hexagonal ScNb2B6 (P6/mmm) by r²SCAN+D3(BJ) => mean density of states in a window of roughly ±0.2 eV centred on EF 0.207 states/eV per atom
tetragonal Ca3Ag2 (P4/mbm), (101) surface plane, 11.4-Å-thick slab by DFT-PBEsol => mean density of states in a window of roughly ±0.2 eV centred on EF 0.710 states/eV per atom
Au2Ag12In5, (100) film, about 13 Å thick (on the ordered crystal's own axes), with Pd for the outermost In by DFT-PBEsol => mean density of states in a window of roughly ±0.2 eV centred on EF 0.293 states/eV per atom
monoclinic TiIrAu (C2/m), (100) surface plane, 4.4-Å-thick slab by DFT-r2SCAN (remark: doubtful) => mean density of states in a window of roughly ±0.2 eV centred on EF 0.551 states/eV per atom
rhombohedral Ni2Cu2Al3 (R3m), (11-20) surface plane, 6.7-Å-thick slab by AM05 => mean density of states in a window of roughly ±0.2 eV centred on EF 0.683 states/eV per atom
Pd6Ge2As (P-62m), (10-10) surface, 11.9 Å film by HSE03 => mean density of states in a window of roughly ±0.2 eV centred on EF 0.230 states/eV per atom
ScNiP (Pnma), (001) surface, 3.5 Å film by TASK => mean density of states in a window of roughly ±0.2 eV centred on EF 0.573 states/eV per atom
V2MnPd6 (C2/m), (001) surface, 7.7 Å film by DFT-PBEsol (remark: doubtful) => mean density of states in a window of roughly ±0.2 eV centred on EF 0.851 states/eV per atom, spin polarization ratio near the Fermi energy -47.54 %, max. atomic spin moment ms 3.338 μ_B
Ta3Al (Cmcm) by v2-sregTM => mean density of states in a window of roughly ±0.2 eV centred on EF 0.478 states/eV per atom
Li2CdTl (F-43m), (110) surface, 9.5 Å film by DFT-PBEsol => mean density of states in a window of roughly ±0.2 eV centred on EF 0.410 states/eV per atom
orthorhombic Mg4La2PtPd (Amm2), (010) surface plane, 10.7-Å-thick slab by DFT-PBEsol => mean density of states in a window of roughly ±0.2 eV centred on EF 0.740 states/eV per atom
Nb6Mo5Pt (Immm), (001) surface, 20.3 Å film by HSE12 => mean density of states in a window of roughly ±0.2 eV centred on EF 0.440 states/eV per atom
tetragonal MnFeHfSi2 (I-4m2) by HLE17 => mean density of states in a window of roughly ±0.2 eV centred on EF 0.389 states/eV per atom, spin polarization ratio near the Fermi energy 11.81 %, max. atomic spin moment ms 3.122 μ_B
tetragonal Ta3Mn (P4/mmm) by DFT-HSE06 => mean density of states in a window of roughly ±0.2 eV centred on EF 0.483 states/eV per atom, average electron speed at the Fermi level 6.931 10⁵ m/s
tetragonal CaAg2Zn2 (I4/mmm), (100) surface plane, 4.2-Å-thick slab by r²SCAN+D3(BJ) (remark: doubtful) => mean density of states in a window of roughly ±0.2 eV centred on EF 0.455 states/eV per atom
hexagonal Y2Ni2Te (P-6m2), (11-20) surface plane, 6.0-Å-thick slab by HSE03 => mean density of states in a window of roughly ±0.2 eV centred on EF 0.428 states/eV per atom
Mn (P63/mmc), (0001) surface, 5.9 Å film by DFT (LDA) => mean density of states in a window of roughly ±0.2 eV centred on EF 1.794 states/eV per atom
tetragonal LaPd5Ag2 (I4/mmm) by GAM => mean density of states in a window of roughly ±0.2 eV centred on EF 0.233 states/eV per atom
hexagonal TbGa2 (P6/mmm), (11-20) surface plane, 4.2-Å-thick slab by DFT-PBEsol (remark: doubtful) => mean density of states in a window of roughly ±0.2 eV centred on EF 3.139 states/eV per atom
tetragonal Ti2MoFe (P4/mmm) by DFT (LDA) => mean density of states in a window of roughly ±0.2 eV centred on EF 0.784 states/eV per atom, average electron speed at the Fermi level 4.501 10⁵ m/s
monoclinic Ca2Ag3In2 (C2/m), (001) surface plane, 6.5-Å-thick slab by DFT-PBEsol (remark: doubtful) => mean density of states in a window of roughly ±0.2 eV centred on EF 0.446 states/eV per atom
cubic Au3Cu (Pm-3m) by DFT-HSE06 (remark: doubtful) => mean density of states in a window of roughly ±0.2 eV centred on EF 0.201 states/eV per atom
tetragonal Ta5RhPt4 (P4/mmm), (110) surface plane, 7.9-Å-thick slab by DFT-r2SCAN => mean density of states in a window of roughly ±0.2 eV centred on EF 1.075 states/eV per atom
monoclinic TaW2Mo8 (C2/m), (110) surface plane, 12.4-Å-thick slab by DFT-HSE06 => mean density of states in a window of roughly ±0.2 eV centred on EF 0.521 states/eV per atom